Q: What does DFT (r2SCAN) give for P_{Ge} (site 8 of 13) in ordered Sn₀.₀₆₂₅Ge₀.₈₁₂₅Si₀.₁₂₅ (P3m1, No. 156) (1 in 39) (remark: doubtful: it includes the strain energy of another functional's geometry)?
A: The substitution energy is -0.05 eV.

Task: estimate the WC result for a thin film exposing the (100) face of In₄CuAg (about 10 Å thick) (remark: doubtful).
Answer: density of states within about 0.2 eV of the Fermi level 0.490 states/eV per atom

Task: estimate the r²SCAN+rVV10 result for a sheet of GeBiSbSe4 (R3m) (1 layer) (remark: doubtful).
Answer: electron affinity 5.65 eV

Task: estimate the DFT-PBE result for GeSiC2 (R3m).
Answer: lattice constant a 3.173 Å and lattice constant c 16.26 Å

Task: estimate the revPBE result for Pt2GeSi (Pmc21).
Answer: density of states within about 0.2 eV of the Fermi level 0.223 states/eV per atom

Task: estimate the optB88-vdW result for HgMgSeTe (Cm, No. 8).
Answer: volume 31.5 Å³ per atom

Task: estimate the r²SCAN+D3(BJ)-ATM result for Al_{Ga}⁰ (site 1 of 3) in ordered Ga₀.₅Al₀.₅N (Cm, No. 8) (48-atom cell).
Answer: calculated widest gap near the Fermi level 3.564 eV and calculated gap between filled and empty levels 3.564 eV

Task: estimate the DFT (r2SCAN) result for In_{Ge} (next to 1 Ge and 3 Sn) in ordered Sn₀.₂₅Ge₀.₇₅ (R3m, No. 160) (1 in 21).
Answer: substitution energy 0.73 eV

Q: What does DFT-PBEsol give for a (001) slab of nickel monoboride (Cmcm, No. 63) (8.9 Å film)?
A: The density of states within about 0.2 eV of the Fermi level is 0.287 states/eV per atom.

Q: What does DFT-PBEsol give for HfZrTi4N6 (C2)?
A: The density of states within about 0.4 eV of the Fermi level is 0.407 states/eV per atom and the energy of mixing from HfTi2N3 and ZrTi2N3 in the C2/c structure is -0.087 meV/atom.

Task: estimate the DFT-PBEsol result for a (101̄0) slab of Al₃Pt₂ (P3̄m1, No. 164) (7.3 Å film).
Answer: surface energy 2.06 J/m²

Q: What does DFT (r2SCAN) give for Bi_{Sb} in Ge₂SbGaTe₅ (P3m1, No. 156) (1 in 4) (remark: doubtful: it includes the strain energy of another functional's geometry)?
A: The substitution energy is -0.25 eV.